Computed values

r2SCAN meta-GGA predicts that Dy2Mn2O7 pyrochlore has a ρ of 7.50 g/cm³ and a decomposition energy (negative if stable) of -54 meV/atom.

r2SCAN meta-GGA gives a MgW6O12(11-20) slab in R-3 a r2SCAN energy change on adsorption of H2 without dissociation of -0.34 eV.

r2SCAN+U gives Ba16SrCu8Te7O48 in P4/mmm a calculated band gap of 0.00 eV.

r2SCAN+rVV10 gives Bi12MoSb11Te36 in P1 a ρ of 7.00 g/cm³, a decomposition energy (negative if stable) of 15 meV/atom and a cohesion energy of 2.82 eV per atom.